Computed values

6-layer stack of BN in Ab Bc Ca Bc Ca Ab stacking, atomic planes listed from the bottom, A/B/C for anions and a/b/c for cations by DFT-LDA (remark: not checked against measurements) => fixed lattice constant (a = a_monolayer) 2.489 Å, ΔV (top vacuum − bottom vacuum) 446.1 mV, out-of-plane 2D polarization (positive upward) 3.95 pC/m
parallel-stacked heterobilayer of CdCl₂ on GaSe sliding from the AbbA BcA to the AbbA CaB configuration, stacking notation starts at the bottom, capitals mark anions, common in-plane lattice imposed on the layers by DFT-LDA (remark: not checked against measurements) => lattice parameter 3.719 Å, shift in the vacuum electrostatic potential step, Δ(V_above − V_below) 9.5 mV, 2D switchable OOP polarization (half the absolute change in dipole moment per area) 0.042 pC/m, energy barrier for sliding out of AbbA CaB stacking 12.52 meV per unit cell, sliding barrier per area (out of AbbA CaB stacking) 1.045 meV/Å², barrier to slide out of AbbA BcA stacking 11.89 meV per unit cell
4-layer GaS slab in the AbbA/CaaC/AbbA/BccB stacking order, atomic planes listed from the bottom, A/B/C for anions and a/b/c for cations by r²SCAN+rVV10 => fixed lattice constant (a = a_monolayer) 3.576 Å
parallel bilayer of Sb2Te3 sliding from AbCaB CaBcA to AbCaB AbCaB stacking, atomic planes listed from the bottom, A/B/C for anions and a/b/c for cations by rev-vdW-DF2 (remark: not checked against measurements) => fixed lattice constant (a = a_monolayer) 4.275 Å
bilayer of MoSiGeN4 (N-Si-N-Mo-N-Ge-N from the bottom) sliding from AbBcBbA BaAcAaB to AbBcBbA CbBaBbC stacking, atomic planes listed from the bottom, A/B/C for anions and a/b/c for cations by optB86b-vdW (remark: not checked against measurements) => fixed lattice constant (a = a_monolayer) 2.953 Å, shift in the vacuum electrostatic potential step, Δ(V_above − V_below) 95.5 mV, 2D switchable OOP polarization (half the absolute change in dipole moment per area) 0.423 pC/m, peak interlayer shear stress (out of AbBcBbA BaAcAaB stacking) 1113 MPa
parallel MgCl₂ (top)/PtSe₂ (bottom) bilayer along the AbC AbC → AbC BcA sliding path, stacking notation starts at the bottom, capitals mark anions, common in-plane lattice imposed on the layers by optB86b-vdW (remark: not checked against measurements) => lattice parameter 3.680 Å, shift in the vacuum electrostatic potential step, Δ(V_above − V_below) -71.9 mV, 2D switchable OOP polarization (half the absolute change in dipole moment per area) 0.318 pC/m